{"compound": "hexagonal Ca6AuSb2 (calcium gold antimonide)", "space_group": "P-62m", "system": "(10-10) slab, 7.1 Å film", "method": "HSE06", "remark": "doubtful: it includes the strain energy of another functional's geometry", "surface energy [J/m2]": 0.6}
{"compound": "cubic BaTiO3", "space_group": "Pm-3m", "method": "HSE03", "calculated band gap [eV]": 2.9, "measured": "band gap 3.41 eV (thermal gap from high-temperature equilibrium conductivity (above 600 C), conductivity minimum vs PO2)"}
{"compound": "NbW3S5Se3", "space_group": "P3m1", "system": "neutral W vacancy (site 3 of 3), 36-atom cell", "method": "r2SCAN+D3(BJ)", "density of states within about 0.4 eV of the Fermi level [states/eV per atom]": 0.361}
{"compound": "cubic Fr2KAgF6 (francium potassium silver fluoride)", "space_group": "Fm-3m", "system": "neutral lithium interstitial, 30-atom cell", "method": "PBEsol", "remark": "doubtful: the average over energy may be far from the value at the Fermi level itself, and can even change the other way", "density of states within about 0.4 eV of the Fermi level [states/eV per atom]": 0.457}
{"compound": "monoclinic Pt5PdCu6 intermetallic", "space_group": "P2/m", "method": "r2SCAN+D3(BJ)-ATM", "energy of formation [eV/atom]": -0.1}
{"compound": "BaCuAg2In", "space_group": "I4mm", "method": "PBEsol", "remark": "doubtful: the cell and its end members may not have kept one structure", "energy of mixing from BaAg3In and BaCu3In in the I4mm structure [meV/atom]": 6.344}
{"compound": "orthorhombic Ti5Ge (titanium germanide)", "space_group": "Cmmm", "system": "(100) slab, 3.9 Å film", "method": "PBEsol", "work function [eV]": 3.8}
{"compound": "tetragonal Mn2CoAl intermetallic", "space_group": "P4mm", "system": "(110) slab, 6.0 Å film", "method": "PBEsol", "remark": "doubtful: a reported test of magnetic order or of stability may not show what is said of it", "net moment [μB/atom]": 0.2}
{"compound": "Y6AuAg5", "space_group": "P2/m", "system": "(001) surface, 15.2 Å film", "method": "HSE06", "remark": "doubtful: it includes the strain energy of another functional's geometry", "surface energy [J/m2]": 1.1}
{"compound": "orthorhombic Nb2RhAu2 intermetallic", "space_group": "Immm", "method": "SevenNet-l3i5 (machine-learned potential)", "shear modulus (Hill average) [GPa]": 23.80, "Young's modulus (Hill average) [GPa]": 68.62, "Poisson's ratio (Hill average)": 0.441, "longitudinal speed of sound in a polycrystal [km/s]": 4.161, "transverse speed of sound in a polycrystal [km/s]": 1.348, "elastic Debye temperature [K]": 176.6}
{"compound": "MnPt4Ni5", "space_group": "P4/m", "system": "neutral Pt vacancy, 30-atom cell", "method": "PBEsol", "density of states within about 0.4 eV of the Fermi level [states/eV per atom]": 1.385, "spin polarisation near the Fermi level [%]": -17.93, "net spin moment of the cell [μB]": 22.25, "largest spin moment on one atom [μB]": 3.386}
{"compound": "rhombohedral LaTi2Zn9 intermetallic", "space_group": "R-3m", "method": "PBEsol", "energy of formation [eV/atom]": -0.2}
{"compound": "hexagonal TiNbSi (titanium niobium silicide)", "space_group": "P-62m", "method": "r2SCAN+D3(BJ)", "density of states within about 0.2 eV of the Fermi level [states/eV per atom]": 0.743}
{"compound": "tetragonal MnBeSe2 (manganese beryllium selenide)", "space_group": "P-4m2", "method": "PBEsol", "elastic Debye temperature [K]": 279.0}
{"compound": "tetragonal BaCaO2 (barium calcium oxide)", "space_group": "P4/mmm", "method": "HSE06", "calculated band gap [eV]": 3.5}
{"compound": "orthorhombic Mg2Rh3In intermetallic", "space_group": "Cmmm", "method": "HSE06", "remark": "doubtful: it includes the strain energy of another functional's geometry", "energy of formation [eV/atom]": -0.7}